Simulation summary

HSE06 gives Na substituting for Sr in Sr2Pd4GeAs3 (C222) (1 in 6) a density of states within about 0.4 eV of the Fermi level of 0.410 states/eV per atom.
LDA gives In4AsSb3 (P3m1, no. 156) a density of states within about 0.4 eV of the Fermi level of 0.067 states/eV per atom.
optB86b-vdW predicts that TaW3SSe7 (Cm, no. 8) (remark: doubtful: a reported test of magnetic order or of stability may not show what is said of it) has a density of states within about 0.4 eV of the Fermi level of 0.289 states/eV per atom.
r2SCAN predicts that Rh substituting for Al in Ti2AlN (P63/mmc) (25% Rh) has a density of states within about 0.4 eV of the Fermi level of 0.494 states/eV per atom.
PBEsol gives a neutral silver-on-scandium antisite defect in ScAg2Sb (P4/mmm, no. 123) (32-atom supercell) a density of states within about 0.4 eV of the Fermi level of 0.398 states/eV per atom.
r2SCAN+D3(BJ) predicts that substitutional silicon on the tellurium site (6-fold site) in Bi2Te3-type indium sesquitelluride (1/21 substitution) has a density of states within about 0.4 eV of the Fermi level of 0.428 states/eV per atom.
MS-B86bl predicts that substitutional chlorine on the sulfur site (site 2 of 4) in VSn2NbS8 (P2/m, no. 10) (1/16 substitution) has a density of states within about 0.4 eV of the Fermi level of 0.117 states/eV per atom, a spin polarisation near the Fermi level of 52.26 %, a net spin moment of the cell of 4.998 μB and a largest spin moment on one atom of 1.747 μB.
vdW-DF3-opt1 gives substitutional tantalum on the molybdenum site in W7Mo (R-3m, no. 166) (1/4 substitution) a density of states within about 0.4 eV of the Fermi level of 0.537 states/eV per atom.